Computed values

Q: What does r2SCAN give for TlScCl₂F₄ in No. 12?
A: The ε(0) is 10.

Task: estimate the HSE06 result for La₂CrMoO₈ in No. 5 (remark: doubtful).
Answer: hole eff. mass (directional harmonic avg.) 4.380 m_0 and largest atomic spin magnetic moment 1.666 μ_B

Q: What does r2SCAN give for Lu₂Mn₃NiSn₄ in No. 21 (remark: doubtful)?
A: The softest optical mode frequency at q = 0 (negative if unstable) is -42.65 cm⁻¹.

Task: estimate the Stillinger-Weber (force field) result for Cd₃ZnTe₄ in No. 160.
Answer: softest optical mode frequency at q = 0 (negative if unstable) 34.43 cm⁻¹

Q: What does evGW0@PBEsol give for CsCl-type MgO?
A: The theoretical bandgap energy is 5.0 eV.
Experimentally, MgO (Fm-3m) has a band gap of 7.83 eV.

Task: estimate the PBEsol result for Mg₃Hf₃Cu₃Zn₂In in No. 44.
Answer: K0 101 GPa

Q: What does r2SCAN give for SbAsN₆ in No. 146 (remark: without LO-TO splitting)?
A: The highest phonon wavenumber at q = 0 (without LO–TO splitting) is 892 cm⁻¹.

Q: What does LDA give for K₂InH₅ in No. 123?
A: The heat of formation is -0.2 eV/atom.